Simulation summary

## PtIr7Ge7Si (space group Cm)
MACE-MPA-0 (machine-learned potential) results
Hill shear modulus: 70.16 GPa
Hill-averaged Young's modulus: 185.3 GPa
Poisson's ratio (Voigt–Reuss–Hill average): 0.320
aggregate compressional wave velocity VP: 4.417 km s⁻¹
isotropic aggregate VS: 2.271 km s⁻¹
elastic Debye temperature θD: 301.4 K